r2SCAN + a Boltzmann size-effect model gives B19 AuCd (no grain boundaries, completely diffuse surface scattering, orientation average) (remark: not checked against measurements; its bulk resistivity comes from a calculation that missed its lab check) a 295 K resistivity of a 5 nm-thick film of 16.4 μΩ cm, a 295 K resistivity of a 10 nm-thick film of 12.2 μΩ cm, a 295 K resistivity of a 20 nm-thick film of 9.91 μΩ cm and a 295 K resistivity of a 50 nm-thick film of 8.54 μΩ cm.
r2SCAN + a Boltzmann size-effect model gives CsCl-type MgRh (single-crystalline, (110) top surface, I ∥ [001], specularity parameter p = 0 at all surfaces) (remark: not checked against measurements; its bulk resistivity comes from a calculation that missed its lab check) a 295 K resistivity of a 5 nm-thick film of 9.25 μΩ cm, a 295 K resistivity of a 10 nm-thick film of 6.99 μΩ cm and a 295 K resistivity of a 20 nm-thick film of 5.67 μΩ cm.